Computed values

formula; system; theory; remark; result
Mo(110) surface with a 1/2 ML (2×1) oxygen overlayer in threefold sites; Si atom (bonded to 3 H and N) of intact adsorbed SiH3(NMe2), coverage 0.89 per nm²; PBEsol ΔSCF on r2SCAN+rVV10 geometries; "its lab check passed, but had no case like this; at best metastable, as a reacted form is lower"; Si 2p3/2 BE (vs. EF, one-point calibration to experiment) 100.67 eV
bare NiSi (010) substrate (Pnma axes, b < a, c); Si atom (bonded to 2 C and 2 Cl) of intact adsorbed SiMe2Cl2, coverage 0.89 per nm²; r2SCAN ΔSCF on r2SCAN+rVV10 geometries; "its lab check passed, but had no case like this; the thin slab distorts; the surface is metastable, as it has a lower form; at best metastable, as a reacted form is lower"; "Si 2p3/2 BE (vs. EF, one-point calibration to experiment) 102.60 eV; Si 2p3/2 BE shift from the substrate signal 3.04 eV; ΔBE_initial(Si 2p3/2) vs. substrate peak 1.42 eV; final-state (screening) contribution to the Si 2p3/2 binding energy shift from the substrate line 1.62 eV"
α-cristobalite SiO2(101) with OSiMe3 and OH coverages of 2.4 and 2.4 nm⁻²; "surface Si atom (bonded to O and 2 C, and to F of the adsorbate; 1.4 Å below the adsorbate-free surface's top heavy atom) beside reacted SF4 (split into CH3F3S (with CH3 from the slab, with no bond to the surface) and F (on Si)), coverage 0.61 per nm²"; r2SCAN ΔSCF on r2SCAN+rVV10 geometries; "its lab check passed, but had no case like this; one of several forms of this termination; other products may be lower"; "Si 2p3/2 core ionization energy (relative to the vacuum level of the surface with no adsorbate, calibrated using one experimental peak) 106.81 eV; Si 2p3/2 BE shift from the substrate signal -1.03 eV; ΔBE_initial(Si 2p3/2) vs. substrate peak -1.01 eV; final-state (screening) contribution to the Si 2p3/2 binding energy shift from the substrate line -0.02 eV"
hydroxylated rutile SnO2(110) slab, 4.7 terminal OH and 4.7 μ-OH per nm²; "Si atom (in Cl5Si2; bonded to 2 Cl and Si, and to O of the surface) of the adsorbed product of the step O-H* + Si2Cl6 → O-Si(SiCl3)Cl2* + HCl (SiCl3 = trichlorosilyl), coverage 0.78 per nm²"; r2SCAN ΔSCF on r2SCAN+rVV10 geometries; "its lab check passed, but had no case like this; the product may have lower forms"; Si 2p3/2 core ionization energy (relative to the vacuum level of the surface with no adsorbate, calibrated using one experimental peak) 107.43 eV
HfO2(-111) (monoclinic, fluorinated, F coverage 18.3 nm⁻²); Si atom (bonded to 2 H and 2 N) of intact adsorbed SiH2(NHtBu)2, coverage 0.76 per nm²; PBEsol ΔSCF on r2SCAN+rVV10 geometries; "its lab check passed, but had no case like this; the surface is metastable, as it has a lower form; a bond of the surface opens"; Si 2p3/2 core ionization energy (relative to the vacuum level of the surface with no adsorbate, calibrated using one experimental peak) 106.75 eV
hydroxylated wurtzite ZnO(10-10), with 3.0 terminal OH, 3.0 bridging OH and 3.0 H2O per nm²; "Si atom (in Cl5Si2; bonded to 3 Cl and Si) of the adsorbed product of the step O-H* + Si2Cl6 → O-Si(SiCl3)Cl2* + HCl (SiCl3 = trichlorosilyl), coverage 0.75 per nm²"; r2SCAN ΔSCF on r2SCAN+rVV10 geometries; "its lab check passed, but had no case like this; the product may have lower forms"; Si 2p3/2 core ionization energy (relative to the vacuum level of the surface with no adsorbate, calibrated using one experimental peak) 107.70 eV
pristine Cu2O (111) facet; "Si atom (in H8NSi3; bonded to 3 H and N) of reacted trisilylamine (split into H8NSi3 (on Cu and O) and H (on Cu)), coverage 0.81 per nm²"; PBEsol ΔSCF on r2SCAN+rVV10 geometries; "its lab check passed, but had no case like this; another termination may be more stable; the surface is metastable, as it has a lower form; other products may be lower"; Si 2p3/2 core ionization energy (relative to the vacuum level of the surface with no adsorbate, calibrated using one experimental peak) 106.27 eV
AlN(0001), with three F for every four top Al atoms; Si atom (bonded to 2 H and 2 Cl) of intact adsorbed SiH2Cl2, coverage 1.00 per nm²; r2SCAN ΔSCF on r2SCAN+rVV10 geometries; "its lab check passed, but had no case like this; the slab has an unscreened polarization field; the slab's own field lowers the top's lines by roughly 0.55 eV against the substrate's; at best metastable, as a reacted form is lower; a bond of the surface opens"; Si 2p3/2 core ionization energy (relative to the vacuum level of the surface with no adsorbate, calibrated using one experimental peak) 108.92 eV
clean C54-TiSi2(001); "surface Si atom (bonded to H, Si and 4 Ti, and to Al of the adsorbate; 0.1 Å above the adsorbate-free surface's top heavy atom) beside reacted AlHMe2 (split into C2H6Al (on Si and Ti) and H (on Si and Ti)), coverage 0.64 per nm²"; r2SCAN ΔSCF on r2SCAN+rVV10 geometries; "its lab check passed, but had no case like this; the thin slab distorts; the surface is metastable, as it has a lower form; other products may be lower"; "Si 2p3/2 BE (vs. EF, one-point calibration to experiment) 99.24 eV; Si 2p3/2 BE shift from the substrate signal 0.26 eV; ΔBE_initial(Si 2p3/2) vs. substrate peak 0.21 eV; final-state (screening) contribution to the Si 2p3/2 binding energy shift from the substrate line 0.05 eV"
adsorbate-free Rh (111) facet; "Si atom (in C4H10NSi; bonded to N, and to 3 Rh of the surface) of reacted SiH3(NEt2) (split into C4H10NSi (on Rh) and 3 × H (on Rh)), coverage 1.01 per nm²"; r2SCAN ΔSCF on r2SCAN+rVV10 geometries; "its lab check passed, but had no case like this; other products may be lower"; Si 2p3/2 BE (vs. EF, one-point calibration to experiment) 99.34 eV
Si0.5Ge0.5(100)-(2×1), with one Cl on each dimer atom; "surface Si atom (bonded to Cl, Si and 3 Ge; 2.9 Å below the adsorbate-free surface's top heavy atom) beside intact adsorbed pyridine, coverage 0.82 per nm²"; HSE06 ΔSCF on r2SCAN+rVV10 geometries; "one random arrangement of the alloy; a bond of the surface opens"; "Si 2p3/2 core ionization energy (relative to the vacuum level of the surface with no adsorbate, calibrated using one experimental peak) 106.00 eV; Si 2p3/2 BE shift from the substrate signal 0.57 eV"
p(2×2) asymmetric-dimer reconstruction of clean Si(100); "surface Si atom (bonded to 3 Si, and to N of the adsorbate; 0.4 Å below the adsorbate-free surface's top heavy atom) beside reacted SiH2(NEt2)2 (split into C4H12NSi (on Si) and C4H10N (on Si)), coverage 0.42 per nm²"; HSE06 ΔSCF on r2SCAN+rVV10 geometries; "its lab check passed, but had no case like this; other products may be lower"; "Si 2p3/2 core ionization energy (relative to the vacuum level of the surface with no adsorbate, calibrated using one experimental peak) 105.23 eV; Si 2p3/2 BE shift from the substrate signal 0.94 eV"
adsorbate-free Cu (111) facet; Si atom (bonded to 3 Cl, and to Cu of the surface) of intact adsorbed SiCl3, coverage 1.14 per nm²; PBEsol ΔSCF on r2SCAN+rVV10 geometries; its lab check passed, but had no case like this; Si 2p3/2 BE (vs. EF, one-point calibration to experiment) 101.48 eV
a-Al2O3 with OH coverage of 7.2 nm⁻²; Si atom (bonded to 2 H and 2 N) of intact adsorbed SiH2(NEt2)2, coverage 0.45 per nm²; HSE06 ΔSCF on r2SCAN+rVV10 geometries; "its lab check passed, but had no case like this; one small patch, and a learned potential made the glass; the surface is metastable, as it has a lower form"; Si 2p3/2 core ionization energy (relative to the vacuum level of the surface with no adsorbate, calibrated using one experimental peak) 106.51 eV